DFT results

1. Ni3Cu13 (Amm2): DFT (r2SCAN) formation energy 0.03 eV per atom
2. Al5Si (P-62m): DFT (r2SCAN) formation energy 0.13 eV per atom
3. orthorhombic O7Sb3 (Imma, #74): DFT (r2SCAN) formation energy -1.31 eV per atom
4. orthorhombic CsMnTe3Tm (Cmcm, #63): r2SCAN+rVV10 formation energy -1.32 eV per atom
5. tetragonal InSn3 (I4/mmm, #139): DFT (r2SCAN) formation energy 0.17 eV per atom
6. monoclinic Na2O6OsRb3 (C2/m, #12): DFT (r2SCAN) formation energy -1.50 eV per atom
7. monoclinic SbTe5 (P2/m, #10): r2SCAN+rVV10 formation energy 0.01 eV per atom
8. trigonal magnesium carbonate (P321, #150): DFT (r2SCAN) formation energy -2.18 eV per atom [experiment: MgCO3 (magnesite, R-3c): formation enthalpy = -1111.1 kJ/mol, or -2.3032 eV/atom (298 K)]